Computed values

At the r2SCAN+rVV10 level, amorphous Hf79Sr12Al9 oxide (remark: a learned potential made the glass) shows a gravimetric density of 8.332 g cm⁻³, an elastic modulus of 127 GPa, an average cation coordination number of 6.15, an average nearest-neighbor bond length of 2.148 angstrom and an energy of formation of -3.66 eV/atom.
According to r2SCAN, Co₅₂Fe₃₃Y₁₅ glass (remark: a learned potential made the glass) has a gravimetric density of 7.314 g cm⁻³, a mean coordination number (MCN) of 12.3, an average nearest-neighbor bond length of 2.697 angstrom and an energy of formation of 0.0362 eV/atom.
At the r2SCAN+rVV10 level, Al₂O₃-B₂O₃ glass (31 mol% B₂O₃, balance Al₂O₃) (remark: a learned potential made the glass) shows a gravimetric density of 2.862 g cm⁻³, an elastic modulus of 124 GPa, an average cation coordination number of 4.20, an average nearest-neighbor bond length of 1.719 angstrom and an energy of formation of -3.00 eV/atom.
According to r2SCAN, amorphous Ni69Zr16Hf15 (remark: a learned potential made the glass) has a gravimetric density of 9.858 g cm⁻³, an average nearest-neighbor bond length of 2.673 angstrom and an energy of formation of -0.345 eV/atom.